Sn₇Ni₇Ta₆(022̄1) surface (R3), without spin polarization by r²SCAN => surface energy 1.9 J/m2
Ru3Ir (R-3m) by r²SCAN => K_0 350 GPa
Pd₇Mn₁₃Si (Imm2) by r²SCAN => K_0 115 GPa
RhCd₃O₆ (Ia3̄) by r²SCAN => shear elastic modulus 45 GPa, Young's modulus E 121 GPa
CaPd5C3 (P1) by r²SCAN => average volume per atom 14 Å^3/atom
Ti₂GeO₃ (C2/m) by r²SCAN+U => average volume per atom 13 Å^3/atom
CuSrS₂O₆ (P2₁) by HSE => E_form -1.7 eV atom⁻¹
YPSe₃ (P2₁/c) by r²SCAN+rVV10 => density ρ 4.79 g/cm^3, energy above the convex hull of competing phases 42 meV per atom, atomisation energy per atom 4.31 eV atom⁻¹